| Crystal | Space group | System | Theory | Remark | Result |
|---|---|---|---|---|---|
| Ir3Au | I4/mmm | - | MACE-MPA-0 (machine-learned potential) | - | elastic modulus C44 147.3 GPa; Poisson's ratio from the Hill-averaged bulk and shear moduli 0.323; longitudinal sound velocity vl (polycrystalline) 4.639 km s⁻¹; polycrystalline shear wave velocity 2.371 km s⁻¹; ΘD (elastic) 321.2 K |
| Sc8AsP3S4 | R-3m | - | PET-OMAD-S (machine-learned potential) | - | elastic modulus C44 85.47 GPa; Poisson's ratio from the Hill-averaged bulk and shear moduli 0.244; longitudinal sound velocity vl (polycrystalline) 6.891 km s⁻¹; polycrystalline shear wave velocity 4.012 km s⁻¹; ΘD (elastic) 507.3 K |
| Y2Co2O5 | P42/m | - | PET-OMat-S (machine-learned potential) | - | elastic modulus C44 25.05 GPa; Poisson's ratio from the Hill-averaged bulk and shear moduli 0.316; longitudinal sound velocity vl (polycrystalline) 5.375 km s⁻¹; polycrystalline shear wave velocity 2.786 km s⁻¹; ΘD (elastic) 408.0 K |
| NiLaO6Br | P312 | - | HISS | not the ground state | elastic modulus C44 65.27 GPa; largest local spin magnetic moment μ_spin 1.753 μ_B; Poisson's ratio from the Hill-averaged bulk and shear moduli 0.320; longitudinal sound velocity vl (polycrystalline) 6.457 km s⁻¹; polycrystalline shear wave velocity 3.320 km s⁻¹; ΘD (elastic) 478.2 K |
| intermetallic LiNbRhTl | F-43m | - | optB88-vdW | - | elastic modulus C44 68.71 GPa; Poisson's ratio from the Hill-averaged bulk and shear moduli 0.339; longitudinal sound velocity vl (polycrystalline) 4.424 km s⁻¹; polycrystalline shear wave velocity 2.185 km s⁻¹; ΘD (elastic) 287.5 K |
| intermetallic MnZn3Pt12 | Im-3m | - | r2SCAN meta-GGA | - | elastic modulus C44 100.8 GPa; largest local spin magnetic moment μ_spin 4.112 μ_B; Poisson's ratio from the Hill-averaged bulk and shear moduli 0.349; longitudinal sound velocity vl (polycrystalline) 4.311 km s⁻¹; polycrystalline shear wave velocity 2.077 km s⁻¹; ΘD (elastic) 283.0 K |
| rubidium copper fluoride RbCuF6 | R-3 | with the lattice vectors of CsCuF6 | r2SCAN meta-GGA | - | elastic modulus C44 3.69 GPa; Poisson's ratio from the Hill-averaged bulk and shear moduli 0.275; longitudinal sound velocity vl (polycrystalline) 2.017 km s⁻¹; polycrystalline shear wave velocity 1.123 km s⁻¹; ΘD (elastic) 146.6 K |
| intermetallic Co5Al2 | R-3m | - | SevenNet-0 (machine-learned potential) | - | elastic modulus C44 62.96 GPa; Poisson's ratio from the Hill-averaged bulk and shear moduli 0.384; longitudinal sound velocity vl (polycrystalline) 6.331 km s⁻¹; polycrystalline shear wave velocity 2.744 km s⁻¹; ΘD (elastic) 409.8 K |
| magnesium beryllium zinc telluride MgBeZn2Te4 | P3m1 | - | PET-MAD-S 1.6 (machine-learned potential) | - | elastic modulus C44 16.91 GPa; Poisson's ratio from the Hill-averaged bulk and shear moduli 0.290; longitudinal sound velocity vl (polycrystalline) 3.852 km s⁻¹; polycrystalline shear wave velocity 2.095 km s⁻¹; ΘD (elastic) 228.4 K |
| ZnGe3C2 | P3m1 | - | PET-MAD-S 1.6 (machine-learned potential) | - | elastic modulus C44 45.84 GPa; Poisson's ratio from the Hill-averaged bulk and shear moduli 0.323; longitudinal sound velocity vl (polycrystalline) 5.145 km s⁻¹; polycrystalline shear wave velocity 2.630 km s⁻¹; ΘD (elastic) 353.4 K |
| Sc4As2PSe | P4/mmm | - | PET-OMat-S (machine-learned potential) | - | elastic modulus C44 41.24 GPa; Poisson's ratio from the Hill-averaged bulk and shear moduli 0.239; longitudinal sound velocity vl (polycrystalline) 5.982 km s⁻¹; polycrystalline shear wave velocity 3.505 km s⁻¹; ΘD (elastic) 425.4 K |
| strontium europium aluminum germanide SrEu2Al6Ge6 | P-31m | - | PET-OMat-S (machine-learned potential) | - | elastic modulus C44 32.89 GPa; Poisson's ratio from the Hill-averaged bulk and shear moduli 0.260; longitudinal sound velocity vl (polycrystalline) 4.513 km s⁻¹; polycrystalline shear wave velocity 2.570 km s⁻¹; ΘD (elastic) 300.0 K |
| Li2RbSbCl6 | R-3 | - | SevenNet-l3i5 (machine-learned potential) | - | elastic modulus C44 4.60 GPa; Poisson's ratio from the Hill-averaged bulk and shear moduli 0.294; longitudinal sound velocity vl (polycrystalline) 3.051 km s⁻¹; polycrystalline shear wave velocity 1.647 km s⁻¹; ΘD (elastic) 175.5 K |
| magnesium mercury zinc telluride Mg2HgZnTe4 | P3m1 | - | SevenNet-0 (machine-learned potential) | - | elastic modulus C44 10.41 GPa; Poisson's ratio from the Hill-averaged bulk and shear moduli 0.358; longitudinal sound velocity vl (polycrystalline) 3.166 km s⁻¹; polycrystalline shear wave velocity 1.488 km s⁻¹; ΘD (elastic) 154.2 K |
| Hg4ZnSe2Te3 | I-4m2 | with the lattice vectors of CdHg4Se2Te3 | SevenNet-l3i5 (machine-learned potential) | - | elastic modulus C44 18.71 GPa; Poisson's ratio from the Hill-averaged bulk and shear moduli 0.311; longitudinal sound velocity vl (polycrystalline) 2.719 km s⁻¹; polycrystalline shear wave velocity 1.423 km s⁻¹; ΘD (elastic) 145.7 K |
| SnCu2Hf2SiAs2 | P-4m2 | - | PET-OMat-S (machine-learned potential) | - | elastic modulus C44 50.10 GPa; Poisson's ratio from the Hill-averaged bulk and shear moduli 0.299; longitudinal sound velocity vl (polycrystalline) 4.478 km s⁻¹; polycrystalline shear wave velocity 2.399 km s⁻¹; ΘD (elastic) 309.0 K |
| FePd7 | Fm-3m | - | DFT (PBEsol) | - | elastic modulus C44 99.45 GPa; largest local spin magnetic moment μ_spin 3.298 μ_B; magnetocrystalline anisotropy per atom (positive favours an easy axis over an easy plane) 0.000 meV atom⁻¹; MCA energy density (+ easy axis, − easy plane) 0.000 MJ/m³; mL (most magnetic element) 0.077 μ_B; Poisson's ratio from the Hill-averaged bulk and shear moduli 0.345 |
| intermetallic AgCu3Al6 | P3m1 | - | PET-OMat-S (machine-learned potential) | - | elastic modulus C44 27.86 GPa; Poisson's ratio from the Hill-averaged bulk and shear moduli 0.363; longitudinal sound velocity vl (polycrystalline) 5.183 km s⁻¹; polycrystalline shear wave velocity 2.404 km s⁻¹; ΘD (elastic) 321.8 K |
| intermetallic TaCo | P4/mmm | with the lattice vectors of TaPd | HSE12s | - | elastic modulus C44 78.76 GPa; largest local spin magnetic moment μ_spin 1.990 μ_B |
| Ta2Al3Ti2 | R-3m | - | EAM (force field) | - | elastic modulus C44 22.73 GPa; Poisson's ratio from the Hill-averaged bulk and shear moduli 0.382; longitudinal sound velocity vl (polycrystalline) 4.572 km s⁻¹; polycrystalline shear wave velocity 2.000 km s⁻¹; ΘD (elastic) 255.7 K |
| sodium lutetium telluride NaLuTe2 | R-3m | - | PET-OMAD-S+D3(BJ) (machine-learned potential) | - | elastic modulus C44 22.66 GPa; Poisson's ratio from the Hill-averaged bulk and shear moduli 0.274; longitudinal sound velocity vl (polycrystalline) 3.014 km s⁻¹; polycrystalline shear wave velocity 1.683 km s⁻¹; ΘD (elastic) 183.8 K |
| uranium diarsenide (UAs2) | P4/nmm | - | MACE-MPA-0 (machine-learned potential) | - | elastic modulus C44 52.93 GPa; Poisson's ratio from the Hill-averaged bulk and shear moduli 0.265; longitudinal sound velocity vl (polycrystalline) 4.111 km s⁻¹; polycrystalline shear wave velocity 2.325 km s⁻¹; ΘD (elastic) 278.2 K |
| W2CrMn | Fm-3m | - | r2SCAN meta-GGA | - | elastic modulus C44 126.5 GPa; Poisson's ratio from the Hill-averaged bulk and shear moduli 0.310; longitudinal sound velocity vl (polycrystalline) 5.728 km s⁻¹; polycrystalline shear wave velocity 3.006 km s⁻¹; ΘD (elastic) 421.2 K |
| ZrFeCoIn | F-43m | - | DFT (PBEsol) | - | elastic modulus C44 99.37 GPa; Poisson's ratio from the Hill-averaged bulk and shear moduli 0.276; longitudinal sound velocity vl (polycrystalline) 5.754 km s⁻¹; polycrystalline shear wave velocity 3.203 km s⁻¹; ΘD (elastic) 433.5 K |
| cesium indium bismuth hydride CsInBiH | P3m1 | - | DFT (PBEsol) | - | elastic modulus C44 12.59 GPa; Poisson's ratio from the Hill-averaged bulk and shear moduli 0.267; longitudinal sound velocity vl (polycrystalline) 2.455 km s⁻¹; polycrystalline shear wave velocity 1.384 km s⁻¹; ΘD (elastic) 144.0 K |
| intermetallic TaCoAl5 | P4/mmm | - | PET-OMat-S (machine-learned potential) | - | elastic modulus C44 70.50 GPa; Poisson's ratio from the Hill-averaged bulk and shear moduli 0.254; longitudinal sound velocity vl (polycrystalline) 6.041 km s⁻¹; polycrystalline shear wave velocity 3.467 km s⁻¹; ΘD (elastic) 460.2 K |
| ruthenium zirconium tantalum nitride RuZrTaN2 | R3m | - | PET-OMat-S (machine-learned potential) | - | elastic modulus C44 88.41 GPa; Poisson's ratio from the Hill-averaged bulk and shear moduli 0.348; longitudinal sound velocity vl (polycrystalline) 5.890 km s⁻¹; polycrystalline shear wave velocity 2.841 km s⁻¹; ΘD (elastic) 409.8 K |
| Cu3BS4 | I-42m | - | PET-OMat-S (machine-learned potential) | - | elastic modulus C44 32.87 GPa; Poisson's ratio from the Hill-averaged bulk and shear moduli 0.366; longitudinal sound velocity vl (polycrystalline) 5.543 km s⁻¹; polycrystalline shear wave velocity 2.547 km s⁻¹; ΘD (elastic) 339.7 K |
| magnesium nickel carbide MgNiC2 | P4/nmm | - | HSE06 hybrid DFT | - | elastic modulus C44 46.79 GPa; Poisson's ratio from the Hill-averaged bulk and shear moduli 0.308; longitudinal sound velocity vl (polycrystalline) 7.395 km s⁻¹; polycrystalline shear wave velocity 3.894 km s⁻¹; ΘD (elastic) 596.8 K |
| hafnium manganese carbide HfMnC | P-62m | - | PET-OMat-S (machine-learned potential) | - | elastic modulus C44 178.4 GPa; Poisson's ratio from the Hill-averaged bulk and shear moduli 0.235; longitudinal sound velocity vl (polycrystalline) 6.221 km s⁻¹; polycrystalline shear wave velocity 3.662 km s⁻¹; ΘD (elastic) 539.3 K |
| scandium manganese copper carbide Sc2MnCuC | P4/mmm | - | PET-OMat-S (machine-learned potential) | not the ground state | elastic modulus C44 49.00 GPa; Poisson's ratio from the Hill-averaged bulk and shear moduli 0.240; longitudinal sound velocity vl (polycrystalline) 6.397 km s⁻¹; polycrystalline shear wave velocity 3.741 km s⁻¹; ΘD (elastic) 499.6 K |
| intermetallic CoPt3 | P4/nmm | - | EAM (force field) | - | elastic modulus C44 86.54 GPa; Poisson's ratio from the Hill-averaged bulk and shear moduli 0.381; longitudinal sound velocity vl (polycrystalline) 4.140 km s⁻¹; polycrystalline shear wave velocity 1.816 km s⁻¹; ΘD (elastic) 253.5 K |